We ran r2SCAN+rVV10 on imiterite (HgAg2S2) and found that its shear modulus G is 14 GPa and its E is 41 GPa. When La2MgSnO6 [P21/c] is calculated with r2SCAN meta-GGA, the shear modulus G is 78 GPa and the E is 198 GPa. We ran r2SCAN meta-GGA on ordered Zr0.5Ti0.5N [R-3m, no. 166] and found that its shear modulus G is 167 GPa and its E is 415 GPa. When Ni8Co [I4/mmm, no. 139] is calculated with r2SCAN+rVV10, the shear modulus G is 115 GPa and the E is 297 GPa. When CsMo3Cl7 [P-31c] is calculated with r2SCAN+rVV10, the shear modulus G is 7 GPa and the E is 19 GPa. We ran r2SCAN meta-GGA on CdZn4S5 [P3m1] and found that its shear modulus G is 30 GPa and its E is 78 GPa. We ran r2SCAN meta-GGA on GaCdAgTe3 [Cm, no. 8] and found that its shear modulus G is 16 GPa and its E is 42 GPa. When FeBiSr2Se5 [Pnma, no. 62] is calculated with r2SCAN+rVV10, the shear modulus G is 18 GPa and the E is 48 GPa. We ran r2SCAN meta-GGA on Al4Ni2Li3 [P-3m1, no. 164] and found that its shear modulus G is 66 GPa and its E is 158 GPa. We ran r2SCAN+rVV10 on Ca3AgAl3Ge2 [P-62m] and found that its shear modulus G is 41 GPa and its E is 98 GPa. When lanthanum dimolybdate (La2Mo2O9) [P1, no. 1] is calculated with r2SCAN meta-GGA, the shear modulus G is 36 GPa and the E is 94 GPa. We ran r2SCAN+rVV10 on BiHg6Cs3 [R3m, no. 160] and found that its shear modulus G is 7 GPa and its E is 18 GPa. We ran r2SCAN+rVV10 on In31HfSb32 [P-43m, no. 215] and found that its shear modulus G is 20 GPa and its E is 52 GPa. When CoMoTi4 [Cmmm, no. 65] is calculated with DFT (PBEsol), the shear modulus G is 54 GPa and the E is 145 GPa. We ran r2SCAN meta-GGA on Zr6O2N [P-31m] and found that its shear modulus G is 102 GPa and its E is 255 GPa. When Y11Ge10 [I4/mmm] is calculated with r2SCAN meta-GGA, the shear modulus G is 47 GPa and the E is 118 GPa. When OsBi24As7S48 [P1, no. 1] is calculated with r2SCAN+rVV10, the shear modulus G is 13 GPa and the E is 33 GPa. When BiNa2K [Fm-3m, no. 225] is calculated with r2SCAN meta-GGA, the shear modulus G is 13 GPa and the E is 32 GPa. We ran r2SCAN meta-GGA on Pt7Sc [Fm-3m, no. 225] and found that its shear modulus G is 71 GPa and its E is 193 GPa. We ran r2SCAN meta-GGA on Hf3V2Ge3 [P63/mcm] and found that its shear modulus G is 87 GPa and its E is 216 GPa. When TcSrP [P4/nmm, no. 129] is calculated with r2SCAN+rVV10, the shear modulus G is 18 GPa and the E is 48 GPa. We ran r2SCAN+rVV10 on EuSr3O4 [Cmmm, no. 65] and found that its shear modulus G is 63 GPa and its E is 157 GPa. When AgNaCl4 [P21/c, no. 14] is calculated with r2SCAN+rVV10, the shear modulus G is 8 GPa and the E is 21 GPa. We ran r2SCAN meta-GGA on Ga2BaAs2 [P2/m, no. 10] and found that its shear modulus G is 37 GPa and its E is 89 GPa.